According to r²SCAN+rVV10, a 2D form of WMoO$_{6}$ [Pmn2$_{1}$] (N = 3 layers) has an electron effective mass of 0.56 mₑ. According to DFT-PBEsol, the (100) facet of TiNiSi$_{2}$ [Pmn2$_{1}$] (thickness t = 7.6 Å) has a ⟨d$_{NN}$⟩ of 2.382 angstrom, a film thickness (nucleus to nucleus) of 5.954 angstrom and a shortest interatomic distance of 2.295 angstrom. According to HSE06@PBE, the (10$\bar{1}$0) facet of wurtzite magnesium telluride [P6$_{3}$mc] (thickness t = 8.0 Å) has an electron affinity (EA) of 3.09 eV. According to PBE+D3(BJ), the (100) facet of CuIn$_{2}$PS$_{2}$ [I$\bar{4}$m2] (thickness t = 4.0 Å) has an ionisation energy of 4.92 eV. At the MACE-MPA-0 (machine-learned potential) level, Zr substituting for La in LaRu3Si2 [P6/mmm] (1 in 9) (remark: doubtful) shows a ΔE$_{sub}$ of 0.72 eV. At the DFT-PBEsol level, the (11$\bar{2}$0) facet of titanium monosulfide [P$\bar{6}$m2] (thickness t = 8.1 Å) shows a surface energy per unit area of 1.99 J m⁻². According to DFT-PBEsol, ScCu2PS2 [I4/mmm] has a formation enthalpy of -0.54 eV/atom. According to DFT-PBE, a P-for-O substitution (P$_\text{O}$) (site 4 of 4) in Re$_{2}$MoO$_{9}$ [Cmmm] (1-in-18 replacement) has a ΔE$_{sub}$ of 6.74 eV. According to MACE-MPA-0+D3(BJ) (machine-learned potential), a 2D form of MgSn$_{3}$O$_{4}$ [Amm2] (N = 2 layers) has an energy of cleavage of 0.51 J m⁻². At the DFT-PBEsol level, a neutral vacant O site (Va$_\text{O}$) (4-fold site) in Hf$_{3}$TiO$_{8}$ [I$\bar{4}$2m] (24-atom supercell) shows a maximum atomic displacement in the host lattice of 0.199 angstrom. At the PET-MAD-S 1.6 (machine-learned potential) level, the (001) facet of red zinc diphosphide (thickness t = 13.8 Å) shows a surface energy per unit area of 0.64 J m⁻². At the DFT (LDA) level, the (101) surface of CoSn2 [I4/mcm] (6.1 Å film) shows a work function φ of 4.51 eV.